When V$_2$CP MAX phase (P6$_3$/mmc) is calculated with GGA-PBEsol, the formation energy is -0.81 eV/atom.
We ran LDA on Al2B4N5Sb (Cm) (remark: doubtful: the cells may differ in a second way, such as a distortion that only some of them made, so their differences needn't come from the stated change) and found that its formation energy is -0.71 eV/atom.
We ran GGA-PBE on Ge$_5$Si$_{11}$ (Pm) and found that its formation energy is 0.03 eV/atom.
We ran r²SCAN on Dion–Jacobson layered perovskite CsLaNb$_2$O$_7$ and found that its formation energy is -3.16 eV/atom.
When Hf$_2$N$_2$S (P$\bar{3}$m1) is calculated with SevenNet-l3i5 (machine-learned potential), the formation energy is -1.80 eV/atom.
When Pt$_6$AgZn (P4/mmm) is calculated with GGA-PBEsol, the formation energy is -0.15 eV/atom.
When Cd$_2$MgF$_6$ (P$\bar{3}$m1) is calculated with GGA-PBEsol, the formation energy is -2.56 eV/atom.
We ran MACE-MPA-0 (machine-learned potential) on Al$_3$V$_3$As$_8$ (P$\bar{6}$) and found that its formation energy is 0.03 eV/atom.
We ran MACE-MPA-0+D3(BJ) (machine-learned potential) on Ba$_2$SrTi$_3$O$_9$ (P3m1) and found that its formation energy is -3.34 eV/atom.
When CoPt$_2$NiSi$_4$ (Pm) is calculated with r²SCAN (remark: doubtful: it includes the strain energy of another functional's geometry), the formation energy is -0.57 eV/atom.
When Ag$_9$InGaBi (P3m1) is calculated with PET-OMAD-S (machine-learned potential), the formation energy is 0.01 eV/atom.
We ran GGA-PBE on PbSnO2 (R3m) and found that its formation energy is -0.99 eV/atom.
When Pb$_2$HfTiO$_6$ (P4/mmm) (started as Pmmm) is calculated with GGA-PBEsol, the formation energy is -2.52 eV/atom.
When SrPbTi$_2$O$_6$ (P4/mmm) is calculated with r²SCAN (remark: doubtful: it includes the strain energy of another functional's geometry), the formation energy is -3.03 eV/atom.
We ran PET-OMat-S+D3(BJ) (machine-learned potential) on a sheet of WSSe and found that its formation energy is -0.37 eV/atom.
When KLiBi2O6 (R32) is calculated with GGA-PBE (remark: doubtful: it includes the strain energy of another functional's geometry), the formation energy is -1.06 eV/atom.